Simulation summary

* 2H-MoTe$_2$ (space group P63/mmc) doped with 1.6×10²¹ cm⁻³ nitrogen occupying 6.25% of the tellurium sites, bulk layered crystal, periodic array of neutral dopants, at the undoped r2SCAN+rVV10 lattice, no spin-orbit coupling: LAK on r²SCAN+rVV10 geometries (remark: not checked against measurements) doping-induced shift of the lowest sublevel of the split valence band edge -0.311 eV, spectral weight (SW) of the lowest of the levels split from the top of the valence band 63 %, doping shift ΔE$_v$ of the second-lowest-energy component of the split VB edge 1.283 eV, share of the valence-band-edge spectral weight in the second-lowest split level 14 %, shift upon doping of the third-lowest split VB-edge level 1.640 eV, spectral weight of the third-lowest VBM-derived level 10 %